Compound  System  Functional  Remark  First moment of the lowest minority-spin Mo d conduction-band level above the VBM [eV]  Bottom of the lowest-lying minority-spin molybdenum d band in the conduction band above the valence-band edge [eV]  top of the lowest minority-spin Mo d level in the conduction band above the valence band edge [eV]  Filling of the lowest minority-spin Mo d level in the conduction band [%]  Localisation on the Mo atom of the lowest minority-spin Mo d band in the conduction band [%]
rutile GeO2 (P42/mnm) with Mo on 6.25% of the Ge sites (2.2×10²¹ cm⁻³)  periodic array of neutral dopants, at the undoped r2SCAN lattice, no spin-orbit coupling  LAK on r²SCAN geometries  not checked against measurements  3.88  3.72  3.98  0.0  80